- Ta2RuPt (C2/m): PET-OMat-S (machine-learned potential) formation energy -0.45 eV atom⁻¹
- cadmium(II) bromide (CdBr₂) (R-3m, rhombohedral), free-standing 2D crystal, 1-layer slab: HSE12s computed lowest direct bandgap 4.671 eV
- Fe₂Ir (100) (C2/m, monoclinic), 8.3 Å thick film: MACE-MPA-0 (machine-learned potential) specific surface energy 2.68 J m-2
- SrHOI (C2/m, monoclinic): hybrid DFT (HSE06) length of lattice vector a 12.24 Å, cell length b 4.401 Å, c-axis lattice parameter 7.644 Å, interaxial angle β in the conventional cell 109.0 deg